Simulation summary

α-GeTe (R3m), Ge and Te on each other's sites, charge: 0 by r²SCAN+rVV10 => energy required to interchange two atoms on nearby lattice sites 1.26 eV
rubidium uranyl nitrate (No. 167), Rb_U–U_Rb double antisite, charge: 0 by r2SCAN => energy required to interchange two atoms on nearby lattice sites 8.57 eV
Cr₄AlB₆ (No. 65), Al_Cr–Cr_Al double antisite, charge: 0 by r2SCAN => energy required to interchange two atoms on nearby lattice sites 1.79 eV
Cu₂HfIn (No. 225), Cu_In–In_Cu double antisite, charge: 0 by r2SCAN => energy required to interchange two atoms on nearby lattice sites 1.55 eV